{"formula": "Se1 Te4 Zn5", "sg": "C2", "xc": "DFT-r2SCAN", "formation energy from the elements [eV per atom]": -0.61}
{"formula": "Ga1 Na1 Te2", "sg": "I-42d", "xc": "DFT-r2SCAN", "formation energy from the elements [eV per atom]": -0.72}
{"formula": "Cs4 Li3 Mg1 Sb1 Te3", "sg": "P4/nmm", "xc": "HSE06+D3", "formation energy from the elements [eV per atom]": -1.13}
{"formula": "Au", "sg": "P-3m1", "xc": "r²SCAN+rVV10", "formation energy from the elements [eV per atom]": 0.11}
{"formula": "In1 Ru3 Sc4", "sg": "P4/mmm", "xc": "DFT-r2SCAN", "formation energy from the elements [eV per atom]": -0.60}
{"formula": "Au4 Cu2 Pd3 Sn1", "sg": "Cmmm", "xc": "r²SCAN+rVV10", "formation energy from the elements [eV per atom]": -0.21}
{"formula": "La2 O2 Sn1", "sg": "I4/mmm", "xc": "r²SCAN+rVV10", "formation energy from the elements [eV per atom]": -2.78}
{"formula": "Cu1 In1 Nd2 S5", "sg": "Pnma", "xc": "DFT-r2SCAN", "formation energy from the elements [eV per atom]": -1.62}
{"formula": "C1 Pa1 Si2 V2", "sg": "I4/mmm", "xc": "DFT-r2SCAN", "formation energy from the elements [eV per atom]": -0.20}
{"formula": "Ni2Pd4AgAu3", "sg": "C2/m", "xc": "r²SCAN+rVV10", "formation energy from the elements [eV per atom]": -0.05}
{"formula": "In2 P2 Sr1", "sg": "R-3m", "xc": "HSE06+D3", "formation energy from the elements [eV per atom]": -0.73}
{"formula": "Bi24Cu7FeO48", "sg": "C2", "xc": "r²SCAN+U", "formation energy from the elements [eV per atom]": -1.18}
{"formula": "Al1 Nb1 Zn2", "sg": "P4_2/mmc", "xc": "DFT-r2SCAN", "formation energy from the elements [eV per atom]": -0.33}
{"formula": "NaSrCaSiO4F", "sg": "P21/c", "xc": "DFT-r2SCAN", "formation energy from the elements [eV per atom]": -3.23}
{"formula": "SiTeS", "sg": "P-1", "xc": "r²SCAN+D4", "formation energy from the elements [eV per atom]": -0.40}
{"formula": "As1 Cl1 Ge1 S3", "sg": "P-3", "xc": "HSE06+D3", "formation energy from the elements [eV per atom]": -0.42}
{"formula": "Co2ZrGe", "sg": "P63/mmc", "xc": "DFT-r2SCAN", "formation energy from the elements [eV per atom]": -0.38}
{"formula": "Au2GaAl3", "sg": "Pn-3m", "xc": "DFT-r2SCAN", "formation energy from the elements [eV per atom]": -0.42}
{"formula": "O6 Sc2 W1", "sg": "P312", "xc": "r²SCAN+U", "formation energy from the elements [eV per atom]": -3.15}
{"formula": "Ca1 Mn2 O14 P4", "sg": "P1", "xc": "r²SCAN+U", "formation energy from the elements [eV per atom]": -2.52}
{"formula": "SrMgTe2", "sg": "Pnma", "xc": "r²SCAN+rVV10", "formation energy from the elements [eV per atom]": -1.46}
{"formula": "ZnSBr2", "sg": "C2", "xc": "DFT-r2SCAN", "formation energy from the elements [eV per atom]": -0.77}
{"formula": "Mg1 O28 S1 Ti7 V7", "sg": "P1", "xc": "r²SCAN+U", "formation energy from the elements [eV per atom]": -2.75}
{"formula": "Cd1 Mg1 Se4 Zn2", "sg": "I-42m", "xc": "HSEsol", "formation energy from the elements [eV per atom]": -0.95}